When a surface Ta atom (bonded to 10 Ta, and to Si of the adsorbate; level with the adsorbate-free surface's top heavy atom) beside reacted SiMe3Cl (split into C3H9Si (on Ta) and Cl (on Ta)) on uncovered (110) face of tantalum (at a coverage of 0.81/nm²) is calculated with PBEsol ΔSCF on r2SCAN+rVV10 geometries (remark: its lab check passed, but had no case like this; other products may be lower), the binding energy of the Ta 4f7/2 photoemission line (zero at the Fermi level, calibrated using one measured line) is 21.85 eV and the Ta 4f7/2 relative binding energy (substrate line set to zero) is 0.29 eV.